Simulation summary

monoclinic Ba1 Ga2 Mg2 N4 (Cm, #8) by r²SCAN => formation enthalpy -0.80 eV per atom
MnInO3 (P63/mmc), In 3d5/2 core level by r2SCAN+U => binding energy relative to the valence band maximum 443.87 eV